Simulation summary

* surface reaction CH2OH* → CHOH* + H* on the Si-terminated IrSi(011) surface (axes b < a < c): optB88-vdW//rev-vdW-DF2 (remark: not checked against measurements) reaction energy (each species adsorbed separately) 0.23 eV
* decomposition of chemisorbed or physisorbed Al(CH3)Br to surface-bound Al(CH3) and Br on Al/Sc-terminated Al3Sc(111): r2SCAN+rVV10//rev-vdW-DF2 (remark: this method puts whole depositions too far uphill) reaction energy (each species adsorbed separately) -0.10 eV
* amorphous TiO2 with 4.1 OH per 100 Å² of surface, reaction [C4H9S]* + HfCl4 → Cl* + [C4H9S]HfCl3 at a full inhibitor layer of butanethiol (bound by BuSH + OH* → C4H9S* + H2O; 2.7 per nm²), 1.46 nm² cell: HSE06-D3(BJ)//r2SCAN+rVV10 (remark: not checked against measurements; one patch of a glass that a learned potential made) reaction energy (from the separated reactants to the separated products) 0.61 eV
* bond scission of adsorbed SiF3CH3 that gives CH3* and SiF3* on the Si-terminated (111) surface of NiSi2: rev-vdW-DF2 (remark: not checked against measurements) reaction energy (each species adsorbed separately) -0.52 eV
* H-transfer step from adsorbed BHN(CH3)2 to the Mo(110) surface, BHN(CH3)2* → BN(CH3)2* + H*: rev-vdW-DF2 (remark: not checked against measurements) reaction energy (each species adsorbed separately) -0.05 eV
* OSG (SiCOH) with two methyl groups per three Si atoms (modeled as Si27C18O45H54), reaction Si-CH3 + HCl → Si-Cl + CH4 of one molecule with one Si-CH3 bond, at one 1.85 Å bond picked as typical, with the attacked Si bonded to 3 O and 1 C, and the leaving C to 3 H and 1 Si at angles of 108°, 112° and 113° to the bond: r2SCAN on r2SCAN+rVV10 geometries (remark: the same calculation in r2SCAN+rVV10 missed its lab check on reaction energies; the glass is a bond-switching model) reaction energy (from the free gas and the empty glass, with the by-product removed to the gas, negative if favourable) -1.09 eV
* CHOH* → COH* + H* on the Al-terminated Al3Ti(110) surface: rev-vdW-DF2 (remark: not checked against measurements) reaction energy (each species adsorbed separately) 0.14 eV
* reaction Ir(cod)(Cp)* → Ir(cyclo[CCH2CH2CHCHCH2CH2CH])(Cp)* + H* on Ir(111), cod: 1,5-cyclooctadiene: optB88-vdW//rev-vdW-DF2 (remark: this method puts whole depositions too far uphill) reaction energy (each species adsorbed separately) -2.50 eV
* surface reaction cyclo[C(CH2CH3)(SiI)CHCHCHCH]* → cyclo[C(CH2CH3)(Si)CHCHCHCH]* + I* on a CsCl-type RuSi(110) surface terminated by both Ru and Si: r2SCAN+rVV10//rev-vdW-DF2 (remark: not checked against measurements) reaction energy (each species adsorbed separately) -0.10 eV
* W(110) with 3.5 F/nm² on the terrace, etch step *WOF + *F → WOF2(g) (the W is an adatom, and takes F from the terrace), 1.13 nm² cell: RPBE//r2SCAN+rVV10 (remark: not checked against measurements) reaction energy (to the adsorbed products, before desorption) 0.42 eV
* the reaction SiH3CH3* → CH3* + SiH3* on Si-terminated tetragonal MoSi2(112): rev-vdW-DF2 (remark: not checked against measurements) reaction energy (each species adsorbed separately) -1.09 eV
* F-terminated Si(100)-(2×1), one F per dimer atom, etch step (*Si)2SiF2 + F2(g) → (*Si)SiF3 + *SiF (F2 breaking the Si-Si back bond; once the site has reacted with 1 F2), 1.18 nm² cell: rev-vdW-DF2//r2SCAN+rVV10 (remark: not checked against measurements) reaction energy (from the separated reactants to the product) -7.06 eV, reaction energy (from the separated reactants to the product, at the best site found) -7.42 eV
* cyclo[CH(SiI)CHCHCHCH](a) → cyclo[CH(Si)CHCHCHCH](a) + I(a) step on a TaSi2(10-12) slab with Si termination: r2SCAN+rVV10//rev-vdW-DF2 (remark: not checked against measurements; the surface itself rearranges) reaction energy (each species adsorbed separately) -0.68 eV
* a-Si3N4 surface bearing 4.3 NH2 groups and 4.3 NH groups per nm², reaction N-H* + TaCl5 → N-TaCl4* + HCl, 1.16 nm² cell: optB88-vdW//r2SCAN+rVV10 (remark: not checked against measurements; its edge-sharing tetrahedra may be unusually reactive; one patch of a glass that a learned potential made; the slab has a lower form) reaction energy (from the separated reactants to the separated products) -0.73 eV
* F-transfer step from adsorbed BF2 to the Rh(211) surface, BF2* → BF* + F*: rev-vdW-DF2 (remark: not checked against measurements) reaction energy (each species adsorbed separately) -0.08 eV
* CHCHCHCHCHCHCC* → CHCHCHCC* + CHCHCH* on Cu(111): rev-vdW-DF2 (remark: not checked against measurements) reaction energy (each species adsorbed separately) 1.23 eV
* TiN (100), bare, reaction Ru(dmbd)(CO)3 → Ru(CO)3* + dmbd* (Ru(dmbd)(CO)3 = tricarbonyl(2,3-dimethylbutadiene)ruthenium) at a full inhibitor layer of trimethoxy(propyl)silane (bound by Si(nPr)(OMe)3 → SiC5H13O2* + CH3O*; 1.7 per nm²), less one molecule per cell,, 1.78 nm² cell: r2SCAN+rVV10 (remark: not checked against measurements; its electronic state is in doubt) reaction energy (from the separated reactants to the adsorbed products) -2.02 eV
* otherwise clean Si0.5Ge0.5(001)-2×1 with its in-plane lattice constant fixed to that of Si (strain −2.0%), reaction SiH2Cl* → SiH2* + Cl* (decomposition of an adsorbed fragment; the group's Cl moves to a surface Si atom that is three or more bonds from its site, and its Si atom bonds to a surface Ge atom that is two bonds from its site) at the two atoms of one dimer (Si-SiH2Cl and Si-Cl), 2.36 nm² cell: rev-vdW-DF2//r2SCAN+rVV10 (remark: not checked against measurements; a state with two lone dangling bonds may have a lower, spin-polarized form; one random arrangement of the alloy; the reference surface relaxed to a lower form) reaction energy 0.21 eV
* amorphous Nb2O5, reaction Nb-O + H2O → Nb-OH + H-O of one molecule with one Nb-O bond, at one 2 Å bond picked as typical, with the attacked Nb bonded to 6 O, and the leaving O to 2 Nb at an angle of 163° to the bond: PBE0-D3(BJ) on r2SCAN+rVV10 geometries (remark: the same calculation in r2SCAN+rVV10 missed its lab check on reaction energies; a learned potential made the glass; other bonds change too; the search is unsure in glasses with a metal; the attacked bond doesn't fully break) reaction energy (from the free gas and the empty glass, negative if favourable) 0.42 eV
* the reaction RhCl(CO)2* + AlI3* → AlClI3* + Rh(CO)2* on Al/Rh-terminated RhAl(110): rev-vdW-DF2 (remark: this method puts whole depositions too far uphill) reaction energy (each species adsorbed separately) -0.33 eV
* reaction N2* → 2 N* on Al-terminated RuAl(100): RPBE//rev-vdW-DF2 (remark: not checked against measurements) reaction energy (each species adsorbed separately) -0.65 eV
* amorphous Al2O3, reaction Al-O + H2O → Al-OH + H-O of one molecule with one Al-O bond, at one 1.78 Å bond picked as typical, with the attacked Al bonded to 5 O, and the leaving O to 3 Al at angles of 129° and 136° to the bond: rev-vdW-DF2 on r2SCAN+rVV10 geometries (remark: the same calculation in r2SCAN+rVV10 missed its lab check on reaction energies; a learned potential made the glass; other bonds change too; the search is unsure in glasses with a metal; the attacked bond doesn't fully break) reaction energy (from the free gas and the empty glass, negative if favourable) 0.50 eV
* decomposition of chemisorbed or physisorbed C2H5 to surface-bound C2H4 and H on Ni/Si-terminated NiSi(111): rev-vdW-DF2 (remark: not checked against measurements) reaction energy (each species adsorbed separately) -0.17 eV
* model native oxide of W: a-WO3, 4.1 OH nm⁻², reaction H2 → H* + H*, 1.46 nm² cell: HSE06-D3(BJ)//r2SCAN+rVV10 (remark: not checked against measurements; one patch of a glass that a learned potential made) reaction energy (from the separated reactants to the adsorbed products) 0.90 eV